First-principles data

hexagonal AlCu [P-6m2, no. 187], (11-20) face, 8.3 Å thick
functional: PBE
remark: doubtful: it includes the strain energy of another functional's geometry
surface energy: 1.1 J/m^2

orthorhombic Ga5As4Sb [Imm2, no. 44]
functional: PBEsol
a-axis lattice constant: 4.090 Å
cell parameter along the b axis: 20.42 Å
unit-cell parameter c: 5.762 Å
crystal density: 5.313 g cm⁻³
average nearest-neighbor distance: 2.479 Å
minimum interatomic distance: 2.461 Å

hexagonal CsScCl3 [P6_3/mmc, no. 194], neutral Sc monovacancy, relative to the pure elements, supercell of 30 atoms
functional: PET-OMAD-S (machine-learned potential)
defect formation energy: -0.2 eV

trigonal SrCd2PSb [P3m1, no. 156], neutral antisite Sb on the Cd sublattice (4-fold site), supercell of 30 atoms
functional: PBEsol
mean outward relaxation of the nearest neighbours around the defect: 0.164 Å
maximum displacement of a host atom from its unrelaxed position: 0.169 Å

tetragonal BaPbTi2O6 [I4mm, no. 107]
functional: PBE
remark: doubtful: the cell and its end members may not have kept one structure
energy relative to the composition-weighted average of PbTiO3 and BaTiO3 in their P4mm forms: 0.449 meV/atom

cubic Si4GeC3 [P-43m, no. 215], H substitutional on C, 16.7% H doping
functional: PBEsol
density of states within about 0.4 eV of the Fermi energy: 0.129 states/eV per atom

rhombohedral Na2TaNbO6 [R3, no. 146], N substitutional on O (site 1 of 2), 1 in every 18 substituted
functional: HSE06
remark: doubtful: the step to a band edge, which was taken from another method's bands, may not hold here
theoretical occupied-unoccupied gap: 0.000 eV

alpha-quartz SiO2, B substitutional on Si, 16.7% B doping
functional: r2SCAN
total magnetization of the cell: 1 μ_B
largest atomic spin magnetic moment: 0.226 μ_B

B27 TiSi, (010) face, 10.9 Å thick
functional: r2SCAN
density of states within about 0.2 eV of the Fermi energy: 0.510 states/eV per atom

monoclinic W2S3Se [Pm, no. 6]
functional: PBE+D3(BJ)
enthalpy of formation: -0.8 eV atom⁻¹

cubic In4Sb3As [P-43m, no. 215], neutral interstitial Cu atom, relative to the pure elements, supercell of 32 atoms
functional: PBE
remark: doubtful: it includes the strain energy of another functional's geometry
defect formation energy: 1.6 eV

monoclinic Al4SbPAs2 [Pm, no. 6]
functional: HSE06@PBE
theoretical band gap E_g: 1.3 eV

orthorhombic WTiO4 [Pmmm, no. 47]
functional: PBEsol
theoretical band gap E_g: 0.0 eV

L12 PdPt3
functional: PET-OMat-S (machine-learned potential)
bulk elastic modulus: 225 GPa

CdO [Fm-3m], (001) surface, 4.7 Å film
functional: PBEsol
average nearest-neighbor distance: 2.337 Å
slab thickness between the outermost nuclei: 2.369 Å
minimum interatomic distance: 2.337 Å

monoclinic Ta2O5 [C2/m, no. 12], (001) face, 3.4 Å thick
functional: PBEsol
EA: 4.3 eV
expt.: Ta2O5 (phase not stated): electron affinity = 3.3 eV

monoclinic RbNaH2O2 [Pm, no. 6], N substitutional on O (5-fold site), +1% biaxial strain in the (001) plane (indexed on the ordered cell), 1 in 12
functional: PBE
a-axis lattice constant: 4.339 Å
cell parameter along the b axis: 4.171 Å
unit-cell parameter c: 6.121 Å
⟨d_NN⟩ at the dopant site: 1.040 Å
ΔV_atom/V_atom: -0.011 %

tetragonal BaZnAsF [P4/nmm, no. 129], (100) face, 6.3 Å thick
functional: PBEsol
surface energy: 0.7 J/m^2

wurtzite ZnTe, (10-10) face, 3.7 Å thick
functional: PBEsol
ionization potential (IP): 5.4 eV
expt.: ZnTe (cubic): ionisation energy = 5.76 eV (298 K, photoelectric threshold)

tetragonal Ge2CO2 [I-4m2, no. 119], Cl substitutional on O, -0.5% biaxial strain in the (001) plane (indexed on the ordered cell), 1 in 10
functional: LDA
remark: doubtful: it includes the strain energy of another functional's geometry
ΔE_sub: 2.8 eV

ZnSnO3 [C2/m], (100) surface, 18.9 Å film
functional: PBE
EA: 5.5 eV

AlB3Sb3As [R3m]
functional: PBEsol
energy relative to the composition-weighted average of AlB3Sb4 and AlB3As4 in their P-43m forms: 31.84 meV/atom

pyrargyrite (Ag3SbS3), Sn substitutional on Sb, 1 in every 6 substituted
functional: PBE
ΔE_sub: 0.1 eV

rock salt NbC, (001) face, 6.7 Å thick
functional: PBE
density of states within about 0.2 eV of the Fermi energy: 0.401 states/eV per atom